According to GGA-PBEsol, As2Cu3I2Ta (Cmm2) (-1.5% biaxial strain in the (010) plane) (remark: doubtful) has a longest distance from Cu to its first shell of neighbours of 2.978 Å.